Calculated properties

Calculations on an O atom (bonded to 4 In at 2.10 to 2.48 Å) in a-InGaZnO₄ obtained at a quenching rate of 270 K ps⁻¹ (sample 8, generated by quenching, no defect introduced) with LAK on r2SCAN geometries (remark: such values missed their lab check; a learned potential made the glass) yield a ¹⁷O quadrupole coupling constant (C_Q) of -1.45 MHz.

Calculations on the reaction O-H* + Ru(EtCp)2 → O-Ru(EtCp)* + EtCpH (Ru(EtCp)2 = bis(ethylcyclopentadienyl)ruthenium) at a full inhibitor layer of butanoic acid (bound by nPrCOOH + OH* → C4H7O2* + H2O; 3.4 per nm²), less one molecule per cell, on amorphous SiO2 with 4.1 OH per nm² (1.45 nm² cell, gas at 10 Pa) with transition-state theory on rev-vdW-DF2//r2SCAN+rVV10 (remark: not checked against measurements; an unconfirmed saddle; one patch of a glass that a learned potential made; the slab has a lower form; with estimated vibrations) yield an Ea(from adsorbed state, 250 °C) in the Arrhenius rate law of 1.92 eV, a common logarithm of the forward reaction rate coefficient (per second, from the adsorbed state) at 250 °C of -7.4, a log10 of the reverse rate constant in s⁻¹ at 250 °C of 6.6 and a log10 of the reaction probability at 250 °C of -19.9.